Calculated properties

Crystal; Space group; Theory; Remark; Result
Zn₅GeF₁₂; C2/m, no. 12; r2SCAN meta-GGA; -; "self-trapping energy for holes 1.51 eV; single-particle level of the hole polaron measured from the VBM 3.14 eV"
ilmenite sodium metaantimonate; -; r2SCAN meta-GGA; -; "self-trapping energy for holes 0.98 eV; single-particle level of the hole polaron measured from the VBM 2.64 eV"
sodalite-type C4A3; -; r2SCAN meta-GGA; -; "self-trapping energy for holes 1.03 eV; single-particle level of the hole polaron measured from the VBM 2.14 eV"
barium trititanate (BaTi₃O₇); C2/c, no. 15; r2SCAN meta-GGA; -; "self-trapping energy for holes 0.46 eV; single-particle level of the hole polaron measured from the VBM 1.48 eV"
barium aluminum tantalate (Ba₂AlTaO₆); Fm-3m, no. 225; r2SCAN meta-GGA; -; "self-trapping energy for holes 0.31 eV; single-particle level of the hole polaron measured from the VBM 1.21 eV"
Lu₂HfO₄Se; R-3m, no. 166; r2SCAN meta-GGA; no self-trapped carrier was found; self-trapping energy for holes 0.00 eV
aluminium tantalate (AlTaO₄); P2/c, no. 13; r2SCAN meta-GGA; -; "self-trapping energy for holes 0.68 eV; single-particle level of the hole polaron measured from the VBM 1.99 eV"
pyrite-type SnN₂; -; r2SCAN meta-GGA; no self-trapped carrier was found; self-trapping energy for holes 0.00 eV
cubic perovskite rubidium calcium trifluoride; -; r2SCAN meta-GGA; -; "self-trapping energy for holes 1.91 eV; single-particle level of the hole polaron measured from the VBM 4.93 eV; hole hopping activation energy E_a 0.22 eV"
DySbO₃; Pnma, no. 62; r2SCAN meta-GGA; -; "self-trapping energy for holes 0.23 eV; single-particle level of the hole polaron measured from the VBM 1.01 eV"
Sr₁₅Sn(CN₂)₁₆; R3m, no. 160; r2SCAN meta-GGA; -; "self-trapping energy for holes 1.20 eV; single-particle level of the hole polaron measured from the VBM 2.53 eV"
elpasolite Cs₂NaScBr₆; Fm-3m, no. 225; r2SCAN+rVV10; -; "self-trapping energy for holes 0.58 eV; single-particle level of the hole polaron measured from the VBM 1.95 eV"
Rb₄NaTiWO₃F₉; Pm, no. 6; r2SCAN meta-GGA; -; "self-trapping energy for holes 1.63 eV; single-particle level of the hole polaron measured from the VBM 3.49 eV"
K2CaSnCl6; P21/c; r2SCAN+rVV10; -; "self-trapping energy for holes 1.03 eV; single-particle level of the hole polaron measured from the VBM 2.24 eV"
TaAsO₄; Pna2₁, no. 33; r2SCAN meta-GGA; -; "self-trapping energy for holes 0.54 eV; single-particle level of the hole polaron measured from the VBM 1.72 eV"
Sr6WO6F6; R-3; r2SCAN+rVV10; -; "self-trapping energy for holes 1.08 eV; single-particle level of the hole polaron measured from the VBM 2.69 eV"
potassium tellurate(IV) (K₂TeO₃); P-3, no. 147; r2SCAN+rVV10; -; "self-trapping energy for holes 0.55 eV; single-particle level of the hole polaron measured from the VBM 1.70 eV"
germanium(II) fluoride (GeF₂); P2₁2₁2₁, no. 19; r2SCAN+rVV10; -; "self-trapping energy for holes 1.33 eV; single-particle level of the hole polaron measured from the VBM 3.08 eV"
lithium metaantimonate (LiSbO₃); Pnna, no. 52; r2SCAN meta-GGA; -; "self-trapping energy for holes 0.62 eV; single-particle level of the hole polaron measured from the VBM 1.88 eV"
rhombohedral LN; R3c, no. 161; r2SCAN meta-GGA; -; "self-trapping energy for holes 0.73 eV; single-particle level of the hole polaron measured from the VBM 2.09 eV"
sodium pentafluoroorthotellurate (NaTeOF₅); P1, no. 1; r2SCAN+rVV10; -; "self-trapping energy for holes 1.43 eV; single-particle level of the hole polaron measured from the VBM 2.91 eV"
Al3F11; C2/m; r2SCAN meta-GGA; -; "self-trapping energy for holes 0.89 eV; single-particle level of the hole polaron measured from the VBM 1.92 eV"
Y₂CdF₈; P2₁/c, no. 14; r2SCAN meta-GGA; -; "self-trapping energy for holes 1.41 eV; single-particle level of the hole polaron measured from the VBM 3.70 eV"
Ag2Al2Te3Se; C2; r2SCAN+rVV10; no self-trapped carrier was found; self-trapping energy for holes 0.00 eV